First-principles data

Task: estimate the B2GP-PLYP-D3(BJ)//ωB97X-D3(BJ) result for dissociative electron ionisation of an isolated BH$_2$I molecule giving neutral BH$_2$, I⁺ and 2 outgoing electrons (remark: not checked against measurements).
Answer: thermochemical threshold energy at 0 K 13.89 eV

Q: What does ωB97M-V//ωB97X-D3(BJ) give for dissociative electron attachment to gas-phase CoCl yielding Cl⁻ and Co (remark: not checked against measurements; the double hybrid and the other functionals disagree)?
A: The thermochemical threshold energy at 0 K is 0.57 eV.

Task: estimate the CCSD(T)//ωB97X-D3(BJ) result for the gas-phase dissociative electron attachment e⁻ + SnO(OH) → Sn(OH) + O⁻ (remark: not checked against measurements).
Answer: thermochemical threshold energy at 0 K 2.11 eV

Q: What does ωB97M-V//ωB97X-D3(BJ) give for the gas-phase dissociative ionization e⁻ + TaF5(PMe3) → TaF5 + PMe3⁺ + 2 e⁻ (remark: not checked against measurements)?
A: The thermochemical threshold energy at 0 K is 9.05 eV.

Q: What does PBE0-D3(BJ)//ωB97X-D3(BJ) give for the gas-phase ion-pair formation e⁻ + Zn(EtCp) → Zn⁺ + EtCp⁻ + e⁻ (remark: not checked against measurements)?
A: The thermochemical threshold energy at 0 K is 8.29 eV.

Task: estimate the ωB97M-V//ωB97X-D3(BJ) result for the gas-phase electron-impact dissociative ionization e + MnH(CO)$_3$ → MnH(CO)$_2$⁺ + CO + 2e (remark: not checked against measurements; a ground state's spin is unsure).
Answer: thermochemical threshold energy at 0 K 7.37 eV

Task: estimate the PBE0-D3(BJ)//ωB97X-D3(BJ) result for dissociative electron ionisation of an isolated Ti(SiH$_3$)Cl$_3$ molecule giving neutral Ti(SiH$_3$)Cl$_2$, Cl⁺ and 2 outgoing electrons (remark: not checked against measurements).
Answer: thermochemical threshold energy at 0 K 17.20 eV

Task: estimate the PBE0-D3(BJ)//ωB97X-D3(BJ) result for the gas-phase DEA process e⁻ + Pt(OAc) → Pt + OAc⁻ (remark: not checked against measurements; a ground state's spin is unsure).
Answer: thermochemical threshold energy at 0 K -0.18 eV

Task: estimate the r²SCAN-D4//ωB97X-D3(BJ) result for the Cl⁻ + NFCl⁺ ion-pair channel of gas-phase NFCl$_2$ under electron impact (remark: not checked against measurements).
Answer: thermochemical threshold energy at 0 K 8.60 eV

Q: What does B2GP-PLYP-D3(BJ)//ωB97X-D3(BJ) give for dissociative electron ionisation of an isolated TaH$_3$ molecule giving neutral TaH$_2$, H⁺ and 2 outgoing electrons (remark: not checked against measurements; a ground state's spin is unsure)?
A: The thermochemical threshold energy at 0 K is 16.73 eV.

Task: estimate the ωB97M-V//ωB97X-D3(BJ) result for the gas-phase ion-pair formation e⁻ + InEt(hmds) → In(hmds)⁻ + C2H5⁺ + e⁻ (hmds: bis(trimethylsilyl)amido) (remark: not checked against measurements).
Answer: thermochemical threshold energy at 0 K 8.23 eV

Task: estimate the r²SCAN-D4//ωB97X-D3(BJ) result for the gas-phase ion-pair formation e⁻ + TiPhCl3 → TiPhCl2⁺ (rearranged) + Cl⁻ + e⁻ (remark: not checked against measurements).
Answer: thermochemical threshold energy at 0 K 8.11 eV

Task: estimate the B2GP-PLYP-D3(BJ)//ωB97X-D3(BJ) result for the gas-phase ion-pair formation e⁻ + PtOF2 → PtF2⁺ + O⁻ + e⁻ (remark: not checked against measurements).
Answer: thermochemical threshold energy at 0 K 12.50 eV

Task: estimate the CCSD(T)//ωB97X-D3(BJ) result for the gas-phase reaction e + Rh(CO)$_2$ → CO⁺ + Rh(CO) + 2e (remark: not checked against measurements).
Answer: thermochemical threshold energy at 0 K 15.47 eV

Q: What does ωB97M-V//ωB97X-D3(BJ) give for the dissociative attachment process e + BiBr$_2$ → Br⁻ + BiBr in the gas phase (remark: not checked against measurements)?
A: The thermochemical threshold energy at 0 K is -1.04 eV.

Q: What does CCSD(T)//ωB97X-D3(BJ) give for the gas-phase dissociative electron attachment e⁻ + TeO2(OH)2 → TeO(OH)2⁻ + O (remark: not checked against measurements)?
A: The thermochemical threshold energy at 0 K is 1.20 eV.

Q: What does PBE0-D3(BJ)//ωB97X-D3(BJ) give for the gas-phase dissociative ionization e⁻ + AlH(OMe)2 → Al(OMe)2 + H⁺ + 2 e⁻ (remark: not checked against measurements)?
A: The thermochemical threshold energy at 0 K is 17.09 eV.

Q: What does CCSD(T)//ωB97X-D3(BJ) give for the gas-phase dissociative electron attachment e⁻ + SnH3Me → SnH3 + CH3⁻ (remark: not checked against measurements)?
A: The thermochemical threshold energy at 0 K is 2.87 eV.

Task: estimate the r²SCAN-D4//ωB97X-D3(BJ) result for the gas-phase dissociative ionization e⁻ + HfMeF2 → HfMeF + F⁺ + 2 e⁻ (remark: not checked against measurements; the spin-orbit correction may lower a closed shell slightly too much).
Answer: thermochemical threshold energy at 0 K 24.54 eV

Task: estimate the B2GP-PLYP-D3(BJ)//ωB97X-D3(BJ) result for the gas-phase dissociative electron attachment e⁻ + Ge(NCO)4 → Ge(NCO)3 + NCO⁻ (remark: not checked against measurements).
Answer: thermochemical threshold energy at 0 K 0.66 eV

Task: estimate the B2GP-PLYP-D3(BJ)//ωB97X-D3(BJ) result for the gas-phase dissociative electron attachment e⁻ + MoO2Cl2(OMe2) → MoO2Cl(OMe2)⁻ (as loosely held pieces) + Cl (remark: not checked against measurements; a ground state's spin is unsure).
Answer: thermochemical threshold energy at 0 K 2.37 eV

Task: estimate the PBE0-D3(BJ)//ωB97X-D3(BJ) result for the gas-phase ion-pair formation e⁻ + C2F5CN → CF2CN⁻ + CF3⁺ + e⁻ (parent molecule: pentafluoropropionitrile) (remark: not checked against measurements).
Answer: thermochemical threshold energy at 0 K 10.74 eV

Q: What does r²SCAN-D4//ωB97X-D3(BJ) give for the gas-phase ion-pair formation e⁻ + Ta(NtBu)F → Ta(NtBu)⁺ + F⁻ + e⁻ (remark: not checked against measurements; a ground state's spin is unsure)?
A: The thermochemical threshold energy at 0 K is 9.75 eV.

Task: estimate the CCSD(T)//ωB97X-D3(BJ) result for the gas-phase dissociative ionization e⁻ + EtNH2 → NH2CH2CH2 + H⁺ + 2 e⁻ (parent molecule: ethylamine).
Answer: thermochemical threshold energy at 0 K 17.91 eV

Q: What does B2GP-PLYP-D3(BJ)//ωB97X-D3(BJ) give for the gas-phase dissociative ionization e⁻ + C2F6 → CF3⁺ + CF3 + 2 e⁻ (parent molecule: hexafluoroethane) (remark: this method's mean absolute error is over its lab check's limit)?
A: The thermochemical threshold energy at 0 K is 13.06 eV.

Q: What does CCSD(T)//ωB97X-D3(BJ) give for the gas-phase dissociative electron attachment e⁻ + Rh(C4H6) → Rh⁻ + 1,3-C4H6 (ligand: butadiene) (remark: not checked against measurements; some of this molecule's thresholds have a large triples correction; an atom's spin-orbit lowering may be too small)?
A: The thermochemical threshold energy at 0 K is 1.02 eV.

Q: What does PBE0-D3(BJ)//ωB97X-D3(BJ) give for the gas-phase dissociative ionization e⁻ + BMe2(iPr) → BMe2 + iPr⁺ + 2 e⁻ (remark: not checked against measurements)?
A: The thermochemical threshold energy at 0 K is 11.26 eV.

Task: estimate the PBE0-D3(BJ)//ωB97X-D3(BJ) result for the gas-phase dissociative ionization e⁻ + Ir(O)H → IrH⁺ + O + 2 e⁻ (remark: not checked against measurements).
Answer: thermochemical threshold energy at 0 K 13.42 eV

Q: What does ωB97M-V//ωB97X-D3(BJ) give for the gas-phase ion-pair formation e⁻ + HfCl2(NMe2) → HfCl2⁺ + NMe2⁻ + e⁻ (remark: not checked against measurements)?
A: The thermochemical threshold energy at 0 K is 11.14 eV.

Task: estimate the r²SCAN-D4//ωB97X-D3(BJ) result for dissociative electron ionisation of an isolated SiFClBr$_2$ molecule giving neutral SiClBr$_2$, F⁺ and 2 outgoing electrons (remark: not checked against measurements).
Answer: thermochemical threshold energy at 0 K 23.81 eV

Task: estimate the r²SCAN-D4//ωB97X-D3(BJ) result for the electron-induced dipolar dissociation of gaseous Sc(OH)$_2$ into Sc(OH)⁺ and OH⁻ (remark: not checked against measurements).
Answer: thermochemical threshold energy at 0 K 9.73 eV

Task: estimate the r²SCAN-D4//ωB97X-D3(BJ) result for formation of a rearranged RuH$_2$F⁺ ion via e⁻ + RuH$_2$F$_2$ → RuH$_2$F⁺ + F + 2e⁻ in the gas phase (remark: not checked against measurements).
Answer: thermochemical threshold energy at 0 K 13.56 eV